the transition state of the gas-phase ligand exchange Ga(CH3)3 + SiH2Cl2 → GaH(CH3)2 + SiHCl2CH3 (singlet path) was studied in ωB97X-D3(BJ), where its bond-forming Si···C distance equals 2.22 angstrom and its Mayer bond order of the developing silicon–carbon bond equals 0.60.
[Zn(NO3)(OH)(H2O)3]⁰(aq) (distorted octahedral, singlet, ligand bound by 2 O; ligand, in any protonation state: nitrate) was studied in B3LYP-D4/C-PCM with no outer waters, where its maximum harmonic frequency ω_max equals 3831 cm-1.
A free-standing 0.32 nm thick (001) film of RhSi [Pnma] (4 atomic layers, both faces Si-terminated and cut 0.93 Å above the next Rh layer) was studied in PBEsol on rescaled r²SCAN geometries (remark: not checked against measurements; the relaxation wasn't fully converged), where its per-atom excess energy E_exc vs. bulk (0 K) equals 1.281 eV atom⁻¹ and its excess energy normalized by the nominal surface area at 0 K equals 2.41 J/m2.
perovskite SrTiO3 with 3 Sr replaced by Ba in a supercell of 4 formula units (lowest arrangement found, (001) film at 0% biaxial strain, space group Pm, pseudocubic axes a ≤ b, single domain at 0 K and fixed strain) was studied in PBEsol (remark: the same calculation in r2SCAN+rVV10 missed its lab check; functionals disagree over twofold along one direction; for one orientation of the dopants; the cell is polar, so this may be a frozen ferroelectric's response; omits the quantum motion that keeps real SrTiO3 non-polar), where its ⟨ε_s⟩ equals 79.0, its static relative permittivity along the film normal equals 78.9, its static dielectric constant ε_0 in the a direction equals 79.0, its static dielectric tensor component ε_bb equals 79.0 and its static dielectric constant along c equals 78.9.